HSE06 hybrid DFT run on O monovacancy near the interface of Al₂O₃-capped, As-terminated GaAs(001), 2.5 Å into the amorphous Al2O3 from interface 1, the upper As-terminated (001) face of GaAs against Al2O3, at a site bonded to 3 Al (remark: one site in one model; this method missed its lab check) finished: 27Al isotropic hyperfine interaction at the main spin-bearing atom, charge state +1 = 406.4 MHz